First-principles data

Task: estimate the r²SCAN+rVV10 result for one H2 molecule in AlN in non-crystalline form (at one cell's lowest site, centred 2.04 Å from the nearest atom of the undisturbed glass, closest contact H to N 2.19 Å) (remark: not checked against measurements; a learned potential made the glass; bonds of the glass change; for the intact gas, which may also react with the glass).
Answer: gas insertion energy E_ins (w.r.t. the free gas, negative for binding) 0.30 eV and ZPE correction to E_sol 0.15 eV

Q: What does PBEsol on rescaled r²SCAN geometries give for F bound to the Ni vacancy in intermetallic Ni3Al (space group Pm-3m) (F next to 1 Al and 2 Ni, including the vacancy's formation, F taken from HF with release of H2, removed Ni referred to the pure element) (remark: not checked against measurements; run without spin, though r2SCAN would give the crystal moments)?
A: The solution energy without ZPE correction is 3.04 eV and the solution energy including r2SCAN zero-point energy is 2.97 eV.